{"compound": "2H-carborundum", "space_group": "P6₃mc", "system": "initial structure: wurtzite", "method": "DFT (PBE)", "remark": "doubtful: it includes the strain energy of another functional's geometry", "ΔE relative to P63mc (form 1) [meV/atom]": 3.48}